Calculated properties

| compound | symmetry | case | method | remark | result |
|---|---|---|---|---|---|
| Mo(ads) on Mo(110) (C precoverage: 7.1 atoms per nm²) | - | surface cell area 1.12 nm² | rev-vdW-DF2 | the surface itself rearranges; the layer rearranges into a lower form than its reference; the layer has a lower arrangement that the search missed; the search may have missed a lower arrangement of the layer; may include a further rebuilding of the surface | net QTAIM charge on the adsorbate 0.96 e; work function change upon adsorption, ΔΦ -0.06 eV; wavenumber of the stiffest harmonic adsorbate mode 251 1/cm |
| gas-phase DEA reaction RuFCl3 + e⁻ → RuCl3⁻ + F | - | - | PBE0-D3(BJ)//ωB97X-D3(BJ) | not checked against measurements; a ground state's spin is unsure | thermodynamic energy threshold E_thr at 0 K -0.46 eV |
| the reaction cyclo[C(CH3)(SiI3)CHCHCHCH]* → (MeCp)* + SiI3* on Si-terminated PtSi(011) (axes b < a < c) | - | - | harmonic transition-state theory on optB88-vdW//rev-vdW-DF2 | the same calculation in rev-vdW-DF2 missed its lab check on barriers; a pose with a barely broken bond is lower | lg(k_rev/s⁻¹) at 300 °C, site-normalised, unit coverages -3.1 |
| SiHMe3 adsorbed on Ru(0001), with a quarter layer of O in hcp hollows (2×2) | - | coverage 0.99 per nm², intact | r²SCAN+rVV10 | at best metastable, as a reacted form is lower in r2SCAN+rVV10 | net atoms-in-molecules (Bader) charge on the adsorbate 0.15 e; adsorption-induced work function change -1.02 eV |
| B1 LuS | - | (001) surface orientation, in-plane transport direction orthogonal to [110], no grain boundaries, purely diffuse surface scattering | r²SCAN + a Boltzmann size-effect model | not checked against measurements; its bulk resistivity comes from a calculation that missed its lab check; the phonons aren't converged | 295 K resistivity of a square nanowire, 5 nm × 5 nm cross-section 44.7 μΩ·cm; 295 K resistivity of a square nanowire, 10 nm × 10 nm cross-section 34.8 μΩ·cm; 295 K resistivity of a square nanowire, 20 nm × 20 nm cross-section 30.2 μΩ·cm |
| non-crystalline In–Ga–Zn oxide with [In]:[Ga]:[Zn] = 1:4:1 | - | O atom (bonded to 3 Ga; 3.27 Å from the defect) at an O vacancy holding one H (charge -1; as H on metal; the missing O was bonded to 1 In and 2 Ga; nearest metals Ga at 1.7 Å, In at 1.8 Å, Ga at 2.3 Å, Ga at 3.2 Å and Ga at 3.3 Å) | r²SCAN | such values missed their lab check; a learned potential made the glass; metals trap two of the electrons, and in HSE06 such forms are almost never as stable as charge +1 | C_Q(¹⁷O) 4.60 MHz; asymmetry parameter of the nuclear quadrupole interaction 0.48 |
| half-Heusler MgNiBi | F-43m | averaged over orientations, single crystal with fully diffuse surfaces | r²SCAN with spin–orbit coupling + a Boltzmann size-effect model | not checked against measurements; its bulk resistivity comes from a calculation that missed its lab check | 295 K resistivity of a square nanowire, 5 nm × 5 nm cross-section 37.3 μΩ·cm; 295 K resistivity of a square nanowire, 10 nm × 10 nm cross-section 24.3 μΩ·cm; 295 K resistivity of a square nanowire, 20 nm × 20 nm cross-section 17.8 μΩ·cm; 295 K resistivity of a square nanowire, 50 nm × 50 nm cross-section 14.0 μΩ·cm |
| cleavage of hydrogen from surface-bound HCHO, with HCO and H both staying adsorbed, on C54-TiSi2(111) terminated by silicon | - | - | rev-vdW-DF2 | - | stretched C-H bond length in the TS geometry (bond breaking) 1.71 Å; magnitude of the imaginary vibrational wavenumber at the saddle point, slab kept rigid 889 1/cm; net Bader charge on the adsorbate in the activated complex -1.75 e; ZPVE correction to the forward barrier height -0.16 eV |
| (0001) surface of α-Al2O3 with 5.1 HF per nm² adsorbed on the clean surface | - | 1.37 nm² surface cell | RPBE//r²SCAN+rVV10 | a rebuilt layer, which a real surface needn't reach | shift of the vacuum level from the unmodified surface, relative to the potential deep in the slab 1.79 eV |
| dissociation of gaseous GaH(NH2) into GaH and NH2 | - | - | r²SCAN-D4//ωB97X-D3(BJ) | not checked against measurements | bond dissociation energy (BDE) at 0 K 2.27 eV |
| gas-phase reaction Sr(OtBu)2 → Sr(OH)(OtBu) + Me2C=CH2 | - | - | transition-state theory on PBE0-D3(BJ) | not checked against measurements | log10(k∞/s⁻¹) at 200 °C -14.8; log10(k∞/s⁻¹) at 300 °C -10.0; log10(k∞/s⁻¹) at 400 °C -6.5 |
| a-SiO2 (4.1 OH/nm²) | - | loss peak (mostly the O-H stretch of OH bonded to Si; the lower in wavenumber of 2 such) in the infrared difference spectrum (after less before, reacting groups only, field normal to the surface, 20 cm-1 line width) of the step O-H* + SiH2I2 → O-SiH2I* + HI, cell area 1.5 nm² | r²SCAN+rVV10 | not checked against measurements; one small patch, and a learned potential made the glass; the product may have lower forms | I_IR lost per cell (one line of equal height) 5.3 km/mol |
| amorphous In-Zn oxide (In:Zn = 1:3) | - | Zn atom (bonded to 4 O; 3.57 Å from the defect) at an O vacancy holding two H (charge 0; as two H on metals; the missing O was bonded to 1 In and 3 Zn; nearest metals Zn at 2.1 Å, Zn at 2.1 Å, Zn at 2.3 Å, In at 2.3 Å and Zn at 3.2 Å) | r²SCAN | such values missed their lab check; a learned potential made the glass; the sign means little, as η is near 1 | ⁶⁷Zn quadrupolar coupling constant C_Q -13.9 MHz; asymmetry parameter of the nuclear quadrupole interaction 0.93 |
| non-crystalline In–Ga–Zn oxide with [In]:[Ga]:[Zn] = 1:1:2 | - | O atom (bonded to 2 In and 2 Zn; 3.77 Å from the defect) at interstitial H (charge -1; as a hydroxyl; nearest metals Zn at 2.3 Å, Zn at 2.4 Å, In at 2.5 Å, Zn at 2.8 Å and Zn at 3.1 Å) | r²SCAN | such values missed their lab check; a learned potential made the glass; metals trap two of the electrons, and in HSE06 such forms are almost never as stable as charge +1 | C_Q(¹⁷O) -1.83 MHz; asymmetry parameter of the nuclear quadrupole interaction 0.67 |
| ligand substitution [Fe(H2O)6]³⁺ + C5HF6O2⁻ → [Fe(C5HF6O2)(H2O)4]²⁺ + 2 H2O in water | - | ligand, in any protonation state: hexafluoroacetylacetonate | r²SCAN-D4/SMD//B3LYP-D4 with 12 explicit outer waters | the same calculation in ωB97M-V/SMD missed its lab check; the method's mean absolute error on like measurements is 1.9 log units | log K for binding at 25 °C 5.9 |
| HF2⁻-mediated Si–N bond breaking in the Si(NHSiH3)2(OH)-NHSiH3 cluster model of silicon nitride in water | - | associative pathway, 3 additional explicit waters, etchant concentration 1 mol/L | DLPNO-CCSD(T)/CBS//B3LYP-D4 plus ωB97M-V/SMD solvation | this method missed its lab check | G(product complex) − G(separated reactants) at 25 °C -37.5 kJ/mol |